r²SCAN + SOC gives VNiRhGa in I-4m2, #119 an orbital moments (spins along c, V) of 0.007 μB, an orbital moments (spins along c, Ni) of 0.022 μB and an orbital moments (spins along a, Ni) of 0.014 μB.

r²SCAN + SOC gives SrPtIrO6 in P312 an orbital moments (spins along c, Ir) of 0.020 μB, an orbital moments (spins along c, O) of 0.021 μB, an orbital moments (spins along [1 −1 0], Ir) of 0.056 μB and an orbital moments (spins along [1 −1 0], O) of 0.020 μB.

r²SCAN + SOC gives Mg3MnCl8 in R-3m, #166 an orbital moments (spins along [−0.62 0.62 1], Mn) of 0.005 μB and an orbital moments (spins along [110], Mn) of 0.005 μB.

r²SCAN + SOC gives Li2CaMnCl6 in R3, #146 an orbital moments (spins along c, Mn) of 0.004 μB and an orbital moments (spins along a, Mn) of 0.004 μB.

r²SCAN + SOC gives CuCrZrS4 in Imma, #74 an orbital moments (spins along b, Cr) of -0.016 μB and an orbital moments (spins along c, Cr) of -0.018 μB.

r²SCAN + SOC gives Sc2MnGe2 in C2/m, #12 an orbital moments (spins along b, Mn) of 0.012 μB and an orbital moments (spins along [1 0 0.09], Mn) of 0.013 μB.

r²SCAN + SOC gives TiMnCo2Ir2In2 in P-4m2, #115 an orbital moments (spins along c, Mn) of 0.037 μB, an orbital moments (spins along c, Co) of 0.028 μB, an orbital moments (spins along c, Ir) of -0.028 μB and an orbital moments (spins along a, Mn) of 0.043 μB.

r²SCAN + SOC predicts that MnSbTe in P3m1, #156 has an orbital moments (spins along c, Mn) of 0.048 μB, an orbital moments (spins along c, Sb) of 0.003 μB, an orbital moments (spins along c, Te) of 0.027 μB, an orbital moments (spins along a, Mn) of 0.037 μB, an orbital moments (spins along a, Sb) of 0.000 μB and an orbital moments (spins along a, Te) of 0.018 μB.